DFT results

With harmonic phonons (r2SCAN+U, with PBEsol+U's Born charges), we obtain for pyrochlore Lu2V2O7 (Fd-3m) (element: Lu) a root-mean-square displacement of Lu along one axis at 0 K by r2SCAN+U of 0.0365 Å and a root-mean-square displacement of Lu along one axis at 298 K by r2SCAN+U of 0.099 Å.